Computed values

crystal	method	remark	result
P on S's site in free-standing monolayer WSSe (Janus 2H)	rev-vdW-DF2	not checked against measurements	formation energy when neutral (from black P and α-S) 1.95 eV
hafnium substituting for molybdenum next to one hydrogen adatom in free-standing monolayer 2H-MoS2	rev-vdW-DF2	the same atoms are lower as another defect; a lower bound, as the guest's own compounds aren't counted; not checked against measurements	energy of formation of the charge-neutral defect in molybdenum-rich conditions, using hcp Hf as the Hf source and H2 gas as the H source 0.10 eV; energy of formation of the charge-neutral defect in sulfur-rich conditions, using hcp Hf as the Hf source and H2 gas as the H source -2.57 eV
Ga_Te in free-standing monolayer 2H-MoTe2	rev-vdW-DF2	a lower bound, as the guest's own compounds aren't counted; not checked against measurements	E_f(q = 0), Mo-rich, μ_Ga = μ(solid Ga) 1.68 eV; E_f(q = 0), Te-rich, μ_Ga = μ(solid Ga) 1.95 eV
substitutional Zr on the Mo site next to Se vacancy in freestanding 2H-MoSe2 monolayer	r2SCAN+rVV10	a lower bound, as the guest's own compounds aren't counted; not checked against measurements	neutral-state formation energy at Mo-rich chemical potentials, with hexagonal close-packed zirconium as the Zr source 0.79 eV; neutral-state formation energy at Se-rich chemical potentials, with hexagonal close-packed zirconium as the Zr source -0.24 eV